hexagonal LaPtAs [No. 194] by r²SCAN+SOC (remark: doubtful) => density of states within about 0.2 eV of the Fermi level 0.275 states/eV per atom
tetragonal CaAuAl [No. 129] by HSE06 => volume 22.4 Å³/atom